Within PET-OMat-S (machine-learned potential), NiPtAl5 in R3m is found to have a V/N of 14.9 Å³/atom.
Ti2NbHfO8 in Cm, No. 8 (-0.75% biaxial strain in the (001) plane) was studied in PBEsol, where its V/N equals 12.8 Å³/atom.
Y2LuLaO6 in P3m1, No. 156 (-2.25% biaxial strain in the (0001) plane, other dimensions held) was studied in MACE-MPA-0 (machine-learned potential), where its E_strained − E_unstrained equals 17.03 meV per atom and its average in-plane stress (σxx + σyy)/2 (tensile > 0) equals -9.056 GPa.
Within PET-OMat-S (machine-learned potential), Nb2Se5 in I4/mmm, No. 139 (at 7.5 GPa) is found to have a V/N of 25.4 Å³/atom.
Within PBE, Ni2CoSi6 in I4/mmm, No. 139 (+2% uniaxial strain along [100]) is found to have a V/N of 13.2 Å³/atom.
Within PBEsol, Ta2NbV2C5 in Immm, No. 71 is found to have a computed Eg of 0.00 eV.
Hg3SeTe2 in P3m1, No. 156 was studied in MACE-MPA-0 (machine-learned potential), where its V/N equals 35.1 Å³/atom.
Within PBE+D3(BJ), WTiS3Se in P3m1, No. 156 is found to have a density of states at the Fermi level of 0.331 states/eV per atom.
Within SevenNet-l3i5 (machine-learned potential), Heusler TiRu2Al in Fm-3m is found to have a bulk modulus B of 181 GPa.
LuYO3 in P3m1, No. 156 (+3% biaxial strain in the (0001) plane, other dimensions held) was studied in PBE, where its lowest q = 0 optical phonon frequency ν_opt (minus sign if imaginary) equals 105.8 cm⁻¹, its average ε∞ equals 4.472, its isotropically averaged refractive index n(λ → ∞) equals 2.115 and its optical birefringence (extraordinary minus ordinary) equals -0.026.
Ga6La in Pm-3m, No. 221 was studied in PBEsol (remark: doubtful: the cell is unstable against strain in DFT), where its c11 equals 107.4 GPa, its c12 equals 14.36 GPa and its c44 equals -22.85 GPa.
InZr2Te3 in P-3m1, No. 164 was studied in LDA, where its N(E) within ~0.2 eV of EF equals 0.429 states/eV per atom.